- c-SrTiO3:Cl (Pm-3m) with Cl_O on 4.17% of O sites, 2.1×10²¹ cm⁻³, periodic array of neutral dopants, at the undoped r2SCAN lattice, no spin-orbit coupling: TASK on r²SCAN geometries (remark: not checked against measurements; forms that distort the whole host were lower; the Fermi level is uncertain) penetration of the Fermi level into the conduction band 0.177 eV
- Pb-doped InAs (F-43m, 2.8×10²⁰ cm⁻³, 1.56% of In sites substituted), periodic array of neutral dopants, at the undoped r2SCAN+rVV10 lattice, no spin-orbit coupling: LAK on r²SCAN geometries (remark: not checked against measurements; dopant states pin the Fermi level, so the carrier count is an estimate) penetration of the Fermi level into the rigid conduction band of the undoped host filled with as many electrons 0.566 eV, Fermi-level density of states N(E_F) for the same number of electrons in rigid host bands 1.9e+20 per eV per cm³
- rhombohedral (R3m) InGaZnO4 in which 4% of the In is replaced by Hf ([Hf] = 4.9×10²⁰ cm⁻³), crystal with Ga and Zn in separate layers, periodic array of neutral dopants, at the undoped r2SCAN lattice, site symmetry 3m, no spin-orbit coupling: TASK on r²SCAN geometries (remark: not checked against measurements; another form is close in energy, and other methods may prefer it) E_F − E_C (undoped host with the same number of electrons in jellium) 0.718 eV
- cubic ZnS (F-43m) with a 3.12% Al fraction on the Zn sublattice (8.0×10²⁰ cm⁻³), periodic array of neutral dopants, at the undoped r2SCAN lattice, no spin-orbit coupling: TASK on r²SCAN geometries (remark: not checked against measurements; the sampled k-points may miss some valleys) E_F − E_C (undoped host with the same number of electrons in jellium) 0.868 eV
- BP (space group F-43m) doped with Se to 1.3×10²¹ cm⁻³ (3.12% substitution of P), periodic array of neutral dopants, at the undoped r2SCAN lattice, no spin-orbit coupling: HSE06 on r²SCAN geometries (remark: not checked against measurements) penetration of the Fermi level into the rigid conduction band of the undoped host filled with as many electrons 0.310 eV, Fermi-level density of states N(E_F) for the same number of electrons in rigid host bands 6.9e+21 per eV per cm³
- α-Ga2O3 (R-3c) with F on 2.08% of the O sites (1.3×10²¹ cm⁻³), periodic array of neutral dopants, at the undoped r2SCAN lattice, no spin-orbit coupling: TASK on r²SCAN geometries (remark: not checked against measurements) penetration of the Fermi level into the conduction band 1.202 eV
- γ-InSe in space group R3m with Cl on 6.25% of its Se sites, N(Cl) = 1.1×10²¹ cm⁻³, bulk layered crystal, periodic array of neutral dopants, site beside 3 In (in its layer's upper half, along z), at the undoped r2SCAN+rVV10 lattice, no spin-orbit coupling: r²SCAN on r²SCAN+rVV10 geometries (remark: not checked against measurements) penetration of the Fermi level into the rigid conduction band of the undoped host filled with as many electrons 0.857 eV, Fermi-level density of states N(E_F) for the same number of electrons in rigid host bands 7.6e+21 per eV per cm³
- S-doped GaSb (F-43m, 5.5×10²⁰ cm⁻³, 3.12% of Sb sites substituted), periodic array of neutral dopants, at the undoped r2SCAN+rVV10 lattice, no spin-orbit coupling: TASK on r²SCAN geometries (remark: not checked against measurements) penetration of the Fermi level into the rigid conduction band of the undoped host filled with as many electrons 0.546 eV, Fermi-level density of states N(E_F) for the same number of electrons in rigid host bands 2.8e+21 per eV per cm³
- c-SrTiO3:La (Pm-3m) with La_Sr on 12.5% of Sr sites, 2.1×10²¹ cm⁻³, periodic array of neutral dopants, at the undoped r2SCAN lattice, no spin-orbit coupling: LAK on r²SCAN geometries (remark: not checked against measurements; forms that distort the whole host were lower) penetration of the Fermi level into the rigid conduction band of the undoped host filled with as many electrons 0.214 eV, Fermi-level density of states N(E_F) for the same number of electrons in rigid host bands 1.7e+22 per eV per cm³
- InN (P63mc) with O on 2.78% of the N sites (8.9×10²⁰ cm⁻³), periodic array of neutral dopants, at the undoped r2SCAN lattice, no spin-orbit coupling: r2SCAN (remark: not checked against measurements) E_F − E_C (undoped host with the same number of electrons in jellium) 1.585 eV
- MgZnO2 (Pmc21) with Ga on 3.12% of the Zn sites (6.6×10²⁰ cm⁻³), ordered alloy, periodic array of neutral dopants, at the undoped r2SCAN lattice, no spin-orbit coupling: LAK on r²SCAN geometries (remark: not checked against measurements) penetration of the Fermi level into the rigid conduction band of the undoped host filled with as many electrons 0.740 eV, Fermi-level density of states N(E_F) for the same number of electrons in rigid host bands 1.6e+21 per eV per cm³
- Zr-substituted In2O3 (Ia-3, 1.56% of In atoms replaced, dopant density 4.8×10²⁰ cm⁻³), periodic array of neutral dopants, site beside 6 O, at the undoped r2SCAN lattice, site symmetry 2, no spin-orbit coupling: TASK on r²SCAN geometries (remark: not checked against measurements; another form is close in energy, and other methods may prefer it) E_F − E_C (undoped host with the same number of electrons in jellium) 0.761 eV
- BP (F-43m) with Si on 1.56% of the B sites (6.7×10²⁰ cm⁻³), periodic array of neutral dopants, at the undoped r2SCAN lattice, no spin-orbit coupling: HSE06 on r²SCAN geometries (remark: not checked against measurements) E_F − E_C (undoped host with the same number of electrons in jellium) 0.201 eV
- β-Ga2O3 (C2/m) with Ta on 4.17% of the Ga sites (1.6×10²¹ cm⁻³), periodic array of neutral dopants, site beside 6 O, at the undoped r2SCAN lattice, site symmetry m, no spin-orbit coupling: LAK on r²SCAN geometries (remark: not checked against measurements) penetration of the Fermi level into the rigid conduction band of the undoped host filled with as many electrons 1.339 eV, Fermi-level density of states N(E_F) for the same number of electrons in rigid host bands 2.3e+21 per eV per cm³
- AlAs (F-43m) with Si on 3.12% of the Al sites (6.8×10²⁰ cm⁻³), periodic array of neutral dopants, at the undoped r2SCAN lattice, no spin-orbit coupling: r2SCAN (remark: not checked against measurements) E_F − E_C (undoped host with the same number of electrons in jellium) 0.330 eV
- InGaZnO4 (R3m) with P on 11.1% of the Ga sites (1.4×10²¹ cm⁻³), crystal with Ga and Zn in separate layers, periodic array of neutral dopants, at the undoped r2SCAN lattice, site symmetry m, no spin-orbit coupling: r2SCAN (remark: not checked against measurements; another form is close in energy, and other methods may prefer it) E_F − E_C (undoped host with the same number of electrons in jellium) 1.888 eV
- orthorhombic Pmc2₁ MgZnO2 with In at 2.6×10²¹ cm⁻³ on 12.5% of Zn sites, ordered alloy, periodic array of neutral dopants, at the undoped r2SCAN lattice, no spin-orbit coupling: r2SCAN (remark: not checked against measurements; the Fermi level is uncertain) penetration of the Fermi level into the conduction band 1.408 eV
- ZnTe (F-43m) with Br on 3.12% of the Te sites (5.6×10²⁰ cm⁻³), periodic array of neutral dopants, at the undoped r2SCAN+rVV10 lattice, no spin-orbit coupling: LAK on r²SCAN geometries (remark: not checked against measurements; the sampled k-points may miss some valleys) E_F − E_C (undoped host with the same number of electrons in jellium) 0.482 eV
- fluorine-doped TiO2 in the anatase (I41/amd) structure (F on 3.12% of O sites, 1.8×10²¹ F atoms per cm³), periodic array of neutral dopants, at the undoped r2SCAN lattice, no spin-orbit coupling: TASK on r²SCAN geometries (remark: not checked against measurements) E_F − E_C (undoped host with the same number of electrons in jellium) 0.435 eV
- orthorhombic Pmc2₁ MgZnO2 with Nb at 2.6×10²¹ cm⁻³ on 12.5% of Mg sites, ordered alloy, periodic array of neutral dopants, at the undoped r2SCAN lattice, no spin-orbit coupling: r2SCAN (remark: not checked against measurements) penetration of the Fermi level into the rigid conduction band of the undoped host filled with as many electrons 1.563 eV, Fermi-level density of states N(E_F) for the same number of electrons in rigid host bands 3.4e+21 per eV per cm³
- wz-CdS (P6_3mc) with 2.78% Cl substitution on the S sublattice, 5.5×10²⁰ cm⁻³, periodic array of neutral dopants, at the undoped r2SCAN+rVV10 lattice, no spin-orbit coupling: r2SCAN (remark: not checked against measurements) penetration of the Fermi level into the conduction band 0.932 eV
- GaSb (F-43m) with Se on 3.12% of the Sb sites (5.5×10²⁰ cm⁻³), periodic array of neutral dopants, at the undoped r2SCAN+rVV10 lattice, no spin-orbit coupling: LAK on r²SCAN geometries (remark: not checked against measurements; the Fermi level is uncertain; the sampled k-points may miss some valleys) penetration of the Fermi level into the conduction band 0.402 eV
- BP (F-43m) with Te on 1.56% of the P sites (6.7×10²⁰ cm⁻³), periodic array of neutral dopants, at the undoped r2SCAN lattice, no spin-orbit coupling: HSE06 on r²SCAN geometries (remark: not checked against measurements) penetration of the Fermi level into the rigid conduction band of the undoped host filled with as many electrons 0.200 eV, Fermi-level density of states N(E_F) for the same number of electrons in rigid host bands 5.2e+21 per eV per cm³
- S-doped BAs (F-43m, 5.7×10²⁰ cm⁻³, 1.56% of As sites substituted), periodic array of neutral dopants, at the undoped r2SCAN lattice, no spin-orbit coupling: LAK on r²SCAN geometries (remark: not checked against measurements) penetration of the Fermi level into the conduction band 0.171 eV